Computed values

IrSbTe (P21/c); DFT-HSE06; calculated E_g^dir: 1.035 eV
KTaO2 (R3m); DFT (LDA); formation energy: -2.46 eV/atom
RuCo3Ni2 (Amm2); SevenNet-0 (machine-learned potential); mean atomic volume: 11.4 Å^3/atom
Mn3CoFe6Ni6 (I4mm), +3% uniaxial strain along [001]; DFT-r2SCAN; average DOS within approximately ±0.4 eV of the Fermi level: 0.660 states/eV per atom; spin polarisation near the Fermi level: -48.02 %; largest local magnetic moment (spin contribution): 3.612 Bohr magnetons; elastic strain energy: 5.378 meV atom⁻¹; uniaxial stress σ (positive in tension): 5.186 GPa
LaYO3 (Imma), +2% biaxial strain in the (100) plane; HLE16 (remark: doubtful); harmonic mean of the directional hole effective masses: 1.545 m_e
ordered CdS0.2Se0.2Te0.6 (R3m), on the lattice of Hg5SSeTe3; DFT-HSE06; calculated E_g^dir: 0.966 eV
Mg2Cd3S4Se (Imm2), on the lattice of Mg2Zn3S4Se; DFT-HSE06; calculated E_g^dir: 3.145 eV
MnH2 (Pbcn), on the lattice of MgH2; PET-OMat-S (machine-learned potential); G_VRH: 13.66 GPa; aggregate Young's modulus Y (VRH): 13.77 GPa; ν_H: -0.496; longitudinal wave velocity of the polycrystalline aggregate: 2.555 km s⁻¹; v_t (polycrystal): 2.085 km s⁻¹; Debye temperature Θ_D from the average sound velocity: 304.1 K
MnCo5Ga2 (I4/mmm); PBEsol+SOC; magnetic moment: 1.11 μB per atom
W2VS3Se3 (Cm), +3% biaxial strain in the (100) plane; mBEEF; average DOS within approximately ±0.2 eV of the Fermi level: 0.363 states/eV per atom
ordered Hf0.5Zr0.5Co2 (F-43m); DFT-PBEsol; bulk modulus K: 214 GPa
V2Ti2S5Se3 (Pm), on the lattice of V2Sn2S5Se3; HSE06+D3(BJ); calculated band gap: 0.00 eV
Al5P2As3 (I-4m2), at 1 GPa; DFT-HSE06; calculated band gap: 2.12 eV
SnSc4Te7 (P-3m1); r2SCAN+rVV10; theoretical density: 5.393 g/cm³; mean nearest-neighbour (NN) spacing: 2.924 Å; a: 4.187 Å; Sc-site bond length averaged over the 6 nearest neighbours: 2.956 Å
CH4N2Se (P21212), at 1 GPa; N12; CBM effective mass: 1.33 m_e
MgNi2O3 (C2/m); rigid-ion Morse (force field); G_VRH: 110.6 GPa; aggregate Young's modulus Y (VRH): 276.6 GPa; largest normal-mode wavenumber at the simulation cell's Brillouin-zone center: 711.5 cm^-1; total energy with respect to the Immm-ordered phase: -0.116 meV atom⁻¹; ν_H: 0.250; longitudinal wave velocity of the polycrystalline aggregate: 7.669 km s⁻¹